Relaxed structures from a DFT study of Sb on Si's site near the interface of SiO2 on Si(001) (model 3)

They can include metastable forms and reference structures, such as a clean host or a free molecule. Learned potentials proposed many of the starting structures, and made any amorphous part.

A periodic cell (H12O138SbSi265, charge -1), relaxed in HSE06:
416
Lattice="10.8886 10.8886 0 -10.8886 10.8886 0 0.5359 0.1607 30.0152" pbc="T T T"
O -8.1 8.156 0.211
O 2.786 8.244 0.181
O -2.553 2.718 0.274
O -2.587 13.671 0.28
Si -6.946 9.278 0.604
Si 4.412 14.986 0.646
Si 1.639 17.967 0.644
Si 4.237 4.467 0.745
Si 1.614 7.179 0.656
Si 3.919 9.345 0.661
Si -9.543 12.114 0.745
Si -3.694 12.503 0.66
Si -1.421 3.783 0.833
Si -3.432 7.387 0.787
Si -1.787 9.161 0.768
Si 1.282 12.207 0.753
Si 7.264 12.463 0.784
Si -3.44 18.301 0.813
Si -1.727 20.003 0.769
Si -1.462 14.699 0.869
Si -5.36 13.7 1.876
Si 2.823 16.286 1.87
Si -2.541 5.53 1.978
Si -5.315 8.197 1.955
Si 0.043 8.281 2.001
Si 5.577 8.263 1.985
Si -8.038 10.861 2.001
Si 2.822 10.953 2.008
Si -2.594 16.429 2.001
Si 0.08 19.086 2.008
Si 2.783 5.66 2.076
Si -2.668 10.916 2.075
Si 8.333 10.872 2.11
Si 5.689 13.662 2.076
Si 0.111 2.642 2.154
Si 0.022 13.519 2.209
Si -6.665 6.757 3.275
Si -6.673 12.3 3.288
Si -4.016 15.039 3.317
Si 1.482 14.977 3.34
Si 1.492 4.133 3.361
Si -3.892 4.18 3.403
Si -1.173 6.813 3.394
Si 4.232 6.916 3.41
Si -9.431 9.55 3.373
Si -4.064 9.583 3.4
Si 1.437 9.611 3.378
Si 6.859 9.613 3.426
Si 4.232 12.295 3.353
Si -1.198 17.686 3.406
Si -1.214 1.308 3.51
Si -1.309 12.171 3.52
Si -5.326 5.473 4.732
Si -2.621 8.191 4.689
Si 2.834 8.258 4.731
Si -5.373 10.959 4.743
Si -8.027 13.642 4.692
Si 2.852 13.641 4.715
Si -2.664 13.658 4.72
Si 0.153 16.329 4.748
Si -5.333 16.377 4.735
Si 2.851 19.03 4.655
Si -2.615 19.079 4.71
Si -2.577 2.758 4.759
Si 0.154 5.461 4.767
Si -10.737 10.859 4.819
Si 0.11 10.885 4.827
Si 5.541 10.962 4.789
Si -6.719 9.538 6.05
Si -1.211 4.099 6.115
Si -3.964 6.841 6.081
Si 1.515 6.843 6.091
Si -1.27 9.51 6.115
Si 4.179 9.587 6.12
Si -9.382 12.28 6.089
Si -3.993 12.296 6.098
Si 1.486 12.285 6.101
Si 6.931 12.308 6.116
Si -6.685 15.002 6.079
Si -1.247 14.973 6.074
Si 4.212 14.995 6.086
Si -3.962 17.725 6.092
Si 1.514 17.702 6.077
Si -1.257 20.405 6.116
Si -2.6 5.461 7.435
Si -5.338 8.205 7.43
Si 0.117 8.165 7.449
Si 5.554 8.202 7.447
Si -8.053 10.895 7.438
Si -2.619 10.917 7.445
Si -2.594 16.345 7.431
Si 0.128 19.044 7.437
Si 0.139 2.729 7.466
Si 2.859 5.473 7.456
Si 2.825 10.932 7.475
Si 8.287 10.913 7.459
Si -5.335 13.65 7.452
Si 0.11 13.625 7.455
Si 5.567 13.652 7.462
Si 2.858 16.353 7.456
Si 1.503 4.093 8.806
Si -1.229 6.798 8.798
Si 4.216 6.832 8.825
Si 1.464 9.54 8.804
Si -3.986 9.563 8.801
Si 6.911 9.561 8.81
Si -6.693 12.272 8.778
Si -1.249 12.259 8.821
Si 4.2 12.291 8.8
Si 9.652 12.262 8.829
Si -3.95 14.992 8.802
Si 1.489 14.979 8.799
Si 6.941 14.999 8.814
Si -1.223 17.684 8.791
Si 4.215 17.724 8.816
Si 1.469 20.422 8.792
Si -2.612 8.165 10.116
Si 8.286 8.16 10.117
Si 0.132 5.434 10.155
Si 2.831 8.194 10.173
Si -5.349 10.942 10.151
Si 0.116 10.888 10.172
Si 5.541 10.94 10.156
Si -8.021 13.622 10.164
Si -2.61 13.629 10.185
Si 2.859 13.635 10.171
Si 8.284 13.63 10.189
Si 0.131 16.324 10.154
Si -5.295 16.35 10.167
Si 5.587 16.357 10.17
Si 2.833 19.082 10.168
Si 0.125 21.77 10.171
Si -1.218 4.095 11.536
Si -3.934 6.822 11.523
Si 1.496 6.778 11.514
Si 6.96 6.816 11.52
Si -1.271 9.502 11.485
Si 9.624 9.499 11.485
Si -6.707 9.596 11.509
Si 4.183 9.592 11.513
Si -9.375 12.245 11.504
Si 1.51 12.247 11.505
Si -4.017 12.294 11.54
Si 6.875 12.292 11.542
Si -6.644 14.98 11.524
Si -1.221 14.981 11.531
Si 4.237 14.99 11.529
Si 1.497 17.668 11.511
Si 0.164 2.707 12.843
Si 0.065 8.095 12.823
Si -5.322 8.225 12.8
Si 5.571 8.218 12.799
Si -2.679 10.846 12.801
Si 8.216 10.844 12.802
Si 0.159 13.597 12.844
Si 0.071 18.983 12.825
Si 2.908 5.45 12.88
Si -2.576 5.455 12.906
Si -8.044 10.928 12.935
Si 2.84 10.925 12.934
Si -2.573 16.341 12.907
Si 2.899 16.343 12.886
Si -5.333 13.667 12.981
Si 5.551 13.666 12.975
Si 1.431 9.438 14.119
Si -1.288 12.199 14.056
Si 9.603 12.203 14.058
Si 1.434 20.332 14.12
Si 1.56 4.046 14.203
Si 4.281 6.885 14.191
Si -4.012 9.524 14.233
Si 6.883 9.516 14.231
Si 1.552 14.936 14.208
Si 4.269 17.784 14.187
Si -1.235 6.79 14.31
Si -3.922 15.047 14.331
Si 6.961 15.046 14.324
Si -1.227 17.674 14.31
Si -6.696 12.297 14.367
Si 4.19 12.294 14.364
Si -0.012 10.745 15.38
Si 10.883 10.752 15.381
Si 2.818 8.171 15.507
Si -2.51 13.558 15.512
Si 8.373 13.559 15.51
Si 2.817 19.069 15.513
Si 0.212 5.381 15.554
Si -5.14 5.755 15.626
Si 5.765 5.757 15.646
Si -2.65 8.182 15.621
Si 8.252 8.178 15.62
Si 5.576 10.889 15.647
Si 0.21 16.27 15.57
Si 3.035 2.971 15.743
Si -5.312 10.898 15.657
Si 3.023 13.849 15.74
O 1.054 0.863 16.128
O 1.049 11.751 16.117
Si -0.78 3.643 16.749
Si -0.779 14.526 16.763
Si 4.199 15.51 16.835
Si 4.213 4.624 16.855
Si 1.785 6.55 16.853
Si -6.875 9.629 16.885
Si 4.017 9.615 16.879
Si -1.506 9.742 16.881
Si 9.39 9.743 16.875
Si -3.629 12.034 16.896
Si 7.256 12.024 16.887
Si 1.784 17.448 16.862
Si 0.818 2.014 17.241
O 2.33 2.612 17.233
Si -3.996 7.113 17.229
Si 6.928 7.113 17.248
Si 0.815 12.886 17.247
O 2.327 13.487 17.235
O 3.006 5.603 17.399
O -2.55 10.903 17.405
O 8.342 10.9 17.398
O 3.001 16.491 17.395
H 3.113 10.548 17.605
H -7.784 10.564 17.603
H -1.176 4.039 18.112
O 1.047 7.193 18.149
O -5.886 14.888 18.133
H -1.188 14.919 18.122
O 4.992 14.876 18.103
O -0.918 8.972 18.203
O -4.156 12.879 18.187
O 6.714 12.855 18.18
O 1.065 18.096 18.169
O -0.908 19.867 18.199
Si -5.515 8.518 18.383
Si 5.408 8.526 18.366
O 0.311 1.273 18.584
O 0.312 12.119 18.577
O -3.353 4.408 18.835
Si 6.28 14.262 18.843
O -1.351 6.415 18.905
Si -0.291 7.652 18.913
Si -4.59 14.278 18.867
O -3.342 15.322 18.874
O -1.325 17.312 18.924
Si -0.277 18.557 18.923
Si -2.92 5.971 19.067
Si -2.891 16.875 19.129
O 6.013 9.806 19.22
O -4.884 9.774 19.251
O -6.142 7.496 19.511
O 4.835 7.492 19.512
Si 0.035 1.241 20.169
Si 0.03 12.076 20.164
O 5.805 13.977 20.343
O 0.159 8.079 20.401
O -5.038 13.986 20.373
O 0.149 19.004 20.415
O -1.556 11.985 20.523
O 9.335 12.073 20.528
O -3.203 6.233 20.651
Si -5.211 10.342 20.74
Si 5.661 10.386 20.696
O 0.711 10.714 20.738
O -10.201 10.753 20.737
O 4.648 11.639 20.71
O -3.107 17.113 20.733
O 0.683 2.579 20.764
O -6.172 11.635 20.769
O 0.643 13.435 20.75
O -7.607 13.78 21.027
O 3.23 13.806 21
Si -6.332 7.619 21.121
Si 4.637 7.634 21.118
Si -6.135 13.184 21.241
Si 4.692 13.184 21.199
O 7.032 10.905 21.349
Si 0.072 9.364 21.377
O -3.822 10.793 21.401
Si 0.025 20.302 21.369
O 1.664 4.901 21.54
O 3.133 7.162 21.452
O -5.974 9.148 21.535
O 4.945 9.179 21.514
O 1.572 15.804 21.452
O 3.036 18.096 21.473
Si 1.835 3.278 21.644
O 9.329 9.683 21.588
Si 8.592 11.121 21.621
Si 1.777 14.187 21.608
O -1.502 9.627 21.652
Si -2.265 11.051 21.656
O -5.366 6.627 21.938
O 5.617 6.693 21.972
Si -3.89 6.001 22.102
Si -3.81 16.946 22.192
Si 2.324 16.93 22.34
Si 2.492 6.007 22.379
O 6.928 15.333 22.551
O 5.185 13.327 22.734
O -3.892 15.402 22.689
O 0.841 9.064 22.754
O -5.634 13.362 22.766
O 0.739 20.03 22.777
O 1.629 2.71 23.134
O 3.66 5.19 23.141
O -2.084 11.748 23.087
O 8.764 11.775 23.077
O 1.572 13.657 23.113
O 3.466 16.112 23.135
O -3.117 6.773 23.278
O 1.347 17.585 23.436
O -3.077 17.798 23.358
O 1.635 6.698 23.544
Si -4.643 14.307 23.636
Si 6.175 14.309 23.561
H 2.048 3.147 23.881
Si 0.735 7.971 23.938
H 1.995 14.096 23.856
O -0.75 7.411 24.039
Si 0.678 18.952 23.975
O -3.638 13.338 24.434
O 7.198 13.395 24.403
O -0.832 18.62 24.361
Si -2.74 11.994 24.538
Si 8.101 12.062 24.513
Si -2.196 7.014 24.579
O 5.327 15.17 24.634
Si 4.013 5.046 24.708
Si 3.933 15.974 24.665
Si -2.283 18.077 24.741
O -5.495 15.11 24.754
O -3.588 10.693 24.991
O 7.198 10.78 24.954
O 2.769 4.185 25.304
O 1.2 8.624 25.322
O 2.752 15.088 25.343
O 4.097 17.419 25.332
O 1.418 19.546 25.258
O 4.175 6.492 25.388
O -2.091 5.662 25.481
O -2.737 8.226 25.466
O -1.517 12.311 25.544
O 9.317 12.336 25.534
O -2.172 16.683 25.564
O 7.928 8.336 25.67
O -5.275 8.689 25.681
O 5.422 8.838 25.746
H 2.792 10.538 25.778
Si -3.788 9.357 25.945
Si 6.877 9.537 25.949
H -8.05 10.655 25.871
O 0.756 2.703 26.15
O 0.749 13.611 26.189
Si -6.264 7.634 26.403
Si 2.097 9.413 26.414
Si -8.687 9.456 26.427
Si 4.555 7.651 26.454
Si 2.004 3.618 26.613
Si 2.034 14.464 26.648
Si -0.714 2.218 26.66
Si -0.729 13.125 26.68
Si -1.906 5.15 27.006
O -7.549 8.433 26.985
O 3.198 8.351 26.993
O -1.562 14.481 27.025
Si -1.945 16.06 27.044
O -1.509 3.574 27.066
O 3.056 2.73 27.445
O 6.925 10.165 27.45
O 3.107 13.502 27.372
O 5.295 15.004 27.433
O 1.552 4.887 27.49
O -3.62 9.74 27.473
O -5.515 6.783 27.566
O 5.421 6.935 27.626
O 1.13 9.985 27.575
O -5.696 15.165 27.609
O 1.633 15.68 27.621
O 1.153 20.81 27.577
O -0.755 6.044 27.744
O -0.72 16.893 27.733
O -3.297 5.341 27.79
O 5.363 12.31 27.757
O -0.491 1.138 27.852
O -0.502 12.091 27.907
O -3.31 16.267 27.873
Si 4.566 13.686 28.036
Sb -4.873 11.312 28.084
Si 6.022 16.3 28.109
Si -4.877 16.426 28.22
Si -6.633 14.089 28.433
Si 6.157 11.113 28.516
Si 0.563 5.559 28.569
Si 11.068 10.735 28.582
Si 0.162 10.778 28.599
Si 0.573 16.414 28.59
O -5.863 12.884 29.088
O -0.91 9.738 29.22
O 9.957 9.72 29.201
O -5.8 10.051 29.275
O 5.109 10.2 29.345
O 1.362 17.615 29.321
O 1.371 6.719 29.355
H -3.175 7.279 29.377
H 7.707 7.364 29.391
O -3.465 11.789 29.363
O 7.218 11.828 29.496
O 0.04 4.439 29.602
O 4.424 13.98 29.622
O 3.668 4.102 29.665
O 0.038 15.348 29.664
O 5.791 16.202 29.717
H 2.517 2.245 29.778
O 5.835 5.521 29.843
H 2.362 13.333 29.812
O -9.925 11.223 29.901
O 0.997 11.257 29.895
